Calculated properties

r2SCAN run on Si-substituted Pca2₁ ZrO₂, 6.25% of cation sites, epitaxially strained to the (001) plane of the polar phase at +1% biaxial strain, in its own lowest-energy orientation, single Zr₃₀Si₂O₆₄ SQS (remark: not checked against measurements; the best-oriented polar phase is strongly distorted) finished: relative phase energy with the monoclinic film taken as zero = 45.7 meV per formula unit